| Compound | Symmetry | Theory | Bulk modulus [GPa] |
|---|---|---|---|
| Co2InSnO6 | R3 | r²SCAN+U | 180 |
| Mg₂MnB₆ | Pbam | DFT (r2SCAN) | 178 |
| Y12Co6Ga | Im-3 | DFT (r2SCAN) | 52 |
| Y₆AsTe₃S₂ | C2/m | r²SCAN+rVV10 | 78 |
| Mg₂NiSi | P6₃/mmc | DFT (r2SCAN) | 84 |
| Ti₅VMn₆ | Immm | DFT (r2SCAN) | 67 |
| ordered Fe₃Ga₀.₅Al₀.₅ | P4/mmm | DFT (r2SCAN) | 173 |
| YAuTe₂ | Cm | r²SCAN+rVV10 | 33 |